At the r2SCAN meta-GGA level, Hf$_4$VN$_4$ (I4/m, No. 87) shows a formation energy of -1.6 eV per atom. At the r2SCAN meta-GGA level, MnFe$_3$Ni$_6$ (P2$_1$/m, No. 11) shows a formation energy of -0.1 eV per atom. At the r²SCANh level, Ca$_{23}$GaSn$_4$O$_{32}$ (Cm, No. 8) shows a formation energy of -2.9 eV per atom. At the r²SCAN+rVV10 level, NiVTe$_2$ (Pmna, No. 53) shows a formation energy of -0.4 eV per atom.